With r²SCAN, we obtain for Be on Re's site at the I2 stacking fault on (0001) in Re [P63/mmc] (remark: not checked against measurements; the reference site may not be converged) a segregation energy at the site closest to the fault plane (negative = bound) of 0.211 eV and a ΔE_seg (most favorable site near the fault, negative = segregation favored) of 0.028 eV. Calculations on Re(i) migration in RhSi (rhodium silicide) [Pnma, #62] (lattice constants ordered as b < a < c) with r²SCAN yield a Bader charge of Re in the lowest-energy configuration of -0.42 e, a μ(Re) in the lowest-energy state of 0 μ_B, a defect relaxation volume in the ground state of 21.4 Å3, a nearest rhenium-silicon separation in the lowest-energy state of 2.42 Å and a nearest rhenium-rhodium separation in the lowest-energy state of 2.63 Å. Calculations on antimony interstitial in amorphous La2O3 (for q = +5, averaged over cells with only the lowest-energy site of each counted) with r²SCAN (remark: a learned potential made the glass; charge or spin leaves the guest in some cells; an electronic state is unsure) yield a QTAIM charge of Sb of 2.60 e and a total magnetic moment of 0.7 μ_B. With LDA, we obtain for wurtzite GaN co-doped with Be (4.17% of cation sites) and Si (4.17% of cation sites) (fully relaxed Ga44Be2Si2N48 supercell, one special quasi-random structure) (remark: not checked against measurements) a k_t² of 1.5 %.